- Mg2ZrRh (F-43m), Cd substituting for Mg (next to 4 Mg and 4 Zr), 1 in 16: HSE06 electronic density of states near the Fermi level (within about 0.4 eV) 0.699 states/eV per atom
- gamma′-Ni3Al (Pm-3m), Nb substituting for Al, 1 in 8: HSE06 (remark: doubtful) net spin magnetic moment per cell 5.014 μB
- Ta3Co (Pm-3n), Ti substitutional on Ta, 1 in 24: PBEsol electronic density of states near the Fermi level (within about 0.4 eV) 0.749 states/eV per atom
- (001) BaAg4As2 surface (P42/mnm), 6.4 Å film: HSE06 electronic density of states near the Fermi level (within about 0.2 eV) 0.215 states/eV per atom
- SrCuGaSi2 (I-4m2), neutral C interstitial, 25-atom cell: r²SCAN largest host-atom relaxation distance 0.556 Å
- TlHCl2 (P21/m): rVV10 formation energy from the elements -0.87 eV atom⁻¹
- SnTe5 (P2/m), (100) surface, 11.0 Å film: r2SCAN+D3(BJ)-ATM E_surf 0.37 J m⁻²
- MgSc3Pd2, (110) film, about 12 Å thick, with Zn for the outermost Mg: r²SCAN work function Φ 3.52 eV
- Nb2CP MAX phase: r²SCAN electronic density of states near the Fermi level (within about 0.4 eV) 0.331 states/eV per atom
- SrMg5 (P6/mmm): HSE06 electronic density of states near the Fermi level (within about 0.4 eV) 0.493 states/eV per atom
- Hf3ZrS4Se4 (P2/m), neutral Se vacancy (next to 1 Hf and 2 Zr), 24-atom cell: r2SCAN+D3(BJ) (remark: doubtful: the moment doesn't fit the electron count, so bands are partly filled on this k-mesh) theoretical energy gap between occupied and unoccupied states 0.000 eV
- Rb3InI4 (Cmmm), Cs substitutional on Rb (site 1 of 2), 1 in 12: MS0 theoretical largest E_g near the Fermi energy 3.344 eV, theoretical energy gap between occupied and unoccupied states 3.344 eV